First-principles data

wurtzite aluminum nitride, Ca–vacancy defect pair (CaAl–VAl), total magnetic moment 2 μB for q = +2 and 1 μB for q = +1 by r²SCAN (remark: the same atoms are lower as another defect; such values missed their lab check) -> relaxation energy (charge +2, from the geometry of charge +1) 0.54 eV, Huang Rhys factor (charge +2, from the geometry of charge +1) 9.3, effective phonon energy (charge +2, along the +2/+1 configuration coordinate) 46 meV, relaxation energy (charge +1, from the geometry of charge +2) 0.56 eV, Huang Rhys factor (charge +1, from the geometry of charge +2) 9.7, effective phonon energy (charge +1, along the +2/+1 configuration coordinate) 45 meV
Mo(110) without adsorbates, one impact of a neutral 25 eV Ar atom, impact along the surface normal, target point offset 0.1 Å from the highest Mo, initial lateral distances 0.10 Å to top Mo and 1.47 Å to subsurface Mo (2.1 Å deep), substrate temperature 0 K, at the time of maximum force on the incident particle by r²SCAN (remark: not checked against measurements; one trajectory, not a mean) -> potential energy (relative to the slab at rest and the projectile far away) 18.76 eV
gas-phase proton-transfer reaction SiH<sub>3</sub>N(CH<sub>3</sub>)<sub>2</sub> + CH<sub>3</sub>CH<sub>2</sub>OH → SiH<sub>3</sub>OCH<sub>2</sub>CH<sub>3</sub> + HN(CH<sub>3</sub>)<sub>2</sub> by transition-state theory with Eckart tunneling on PBE0-D3(BJ)//ωB97X-D3(BJ) (remark: the same calculation in ωB97M-V missed its lab check on rates) -> log10 of the rate constant in cm³ molecule⁻¹ s⁻¹ (100 °C, high-pressure limit) -21.7, log10 of the rate constant in cm³ molecule⁻¹ s⁻¹ (200 °C, high-pressure limit) -20.4, log10 of the rate constant in cm³ molecule⁻¹ s⁻¹ (300 °C, high-pressure limit) -19.5, log10 of the rate constant in cm³ molecule⁻¹ s⁻¹ (400 °C, high-pressure limit) -18.9
aluminum-doped ZrO<sub>2</sub>, monoclinic P21/c polymorph, 12.5% cation-site substitution, 3.12% of O sites vacant as compensation, film constrained in plane to the (111) net of the polar phase, biaxially strained by +2%, own lowest-energy orientation, alloy modeled by one Zr<sub>28</sub>Al<sub>4</sub>O<sub>62</sub> SQS by r2SCAN+rVV10 -> volume per cation site 33.44 Å³, mean in-plane stress (positive if tensile) 1.2 GPa
HfSiO<sub>4</sub> (hafnium silicate) (I4<sub>1</sub>/amd, tetragonal), Al–P defect pair (AlSi–PSi), q = 0 by r²SCAN -> Bader charge of O (one atom 3.5 Å from the defect's centre) -1.42 e, Bader charge of Hf (mean over 2 atoms 4.1 Å from the defect's centre) 2.74 e, Bader charge of O (one atom 4.1 Å from the defect's centre) -1.49 e, Bader charge of O (one atom 4.2 Å from the defect's centre) -1.48 e
Lu-doped, O-deficient tetragonal HfO<sub>2</sub> (P42/nmc) with Lu on 6.25% of cation sites and compensating vacancies on 1.56% of O sites, film constrained in plane to the (111) net of the polar phase, biaxially strained by +2%, own lowest-energy orientation, alloy modeled by one Hf<sub>30</sub>Lu<sub>2</sub>O<sub>63</sub> SQS by LDA (remark: not checked against measurements; the tetragonal cell is distorted, and is tetragonal only on average) -> mean optical permittivity 5.08
reaction of adsorbed Hf(NH2)F3 to give adsorbed Hf(HF)(NH)F2 on a slab of HfN(100) terminated by Hf/N by RPBE//rev-vdW-DF2 (remark: probably too high; no saddle, and the path may rise further) -> energy of the proposed path's top above the adsorbed reactant 2.93 eV
amorphous Si<sub>3</sub>N<sub>4</sub> functionalized with NH<sub>2</sub> (4.3/nm²) and NH (4.3/nm²), etch step (*N)2(*NH)SiF + H2O(g) → (*N)2SiF(OH)···*NH2 (H2O adding across the Si-N back bond (to *NH)), reacting Si with initial Si–F 1.61 Å and Si–N 1.70, 1.78 and 1.82 Å, 1.16 nm² supercell by rev-vdW-DF2//r2SCAN+rVV10 (remark: r2SCAN+rVV10 missed its lab check on barriers; its edge-sharing tetrahedra may be unusually reactive; one patch of a glass that a learned potential made; one site of one small amorphous model; the surface is metastable, as it has a lower form) -> activation barrier (from the adsorbed state) 2.19 eV, transition-state energy (relative to the separated reactants) 1.55 eV